First-principles data

Within HISS, a (10-10) surface slab of Y3PTe2 (about 11 Å thick (on the ordered crystal's own axes), with Se for the outermost Te) is found to have an electron work function of 3.3 eV. the MoV2Ti(110) surface (Fm-3m) (4.3 Å film) was studied in DFT (LDA) (remark: doubtful: it includes the strain energy of another functional's geometry), where its surface energy equals 2.7 J m-2. Within SOGGA, In2ScYN4 (P21/m) is found to have a conduction-band effective mass of 0.15 m_0. Within TASK, a substitutional Mn impurity at the vanadium site in AlVSc2O6 (R3) (1 in 4) is found to have a net μ_spin per cell of 10 Bohr magnetons and a maximum spin magnetic moment on a single atom of 4.445 Bohr magnetons. Within DFT (LDA), Bi2Ni4Zr3Sb2 (I-42m) (remark: doubtful: it includes the strain energy of another functional's geometry) is found to have a formation energy per atom of -0.5 eV/atom. Na2CuN (P4/mmm) was studied in DFT-r2SCAN, where its average volume per atom equals 21 Å^3/atom. Within DFT-r2SCAN, Au4Ni3La2 (Fmmm) is found to have an average volume per atom of 18 Å^3/atom. AlCuCaBa (R3m) was studied in DFT (LDA), where its density of states N(E) averaged over approximately EF ± 0.4 eV equals 0.943 states/eV per atom. Within r2SCAN+D3(BJ), a substitutional Hf impurity at the Nb site in NbLaCa2O6 (Pc) (1 in 4) is found to have a theoretical widest band gap in the vicinity of the Fermi level of 3.997 eV and a theoretical occupied-unoccupied gap of 0.000 eV. Within DFT-PBEsol, PbTl2CaBr6 (R3) is found to have an average volume per atom of 36 Å^3/atom. Ba2CN2BrCl (P1) was studied in evGW0@r2SCAN, where its theoretical energy band gap equals 5.8 eV. Within HISS, the GaCoRuMn(110) surface (F-43m) (4.1 Å film) is found to have a density of states N(E) averaged over approximately EF ± 0.2 eV of 0.316 states/eV per atom, a DOS spin polarization near EF of -9.56 % and a maximum spin magnetic moment on a single atom of 4.481 Bohr magnetons. FePt6 (Immm) was studied in EAM (force field), where its bulk elastic modulus equals 275 GPa. Within N12, Na2Li3SbO5 (Cm) is found to have an average volume per atom of 11 Å^3/atom. Within DFT-HSE06, Al2CuAgTe4 (I-42m) is found to have a conduction-band effective mass of 0.15 m_0. the ordered W0.8Mo0.2(100) surface (I4/m) (7.0 Å film) was studied in DFT-PBEsol, where its density of states N(E) averaged over approximately EF ± 0.2 eV equals 0.914 states/eV per atom.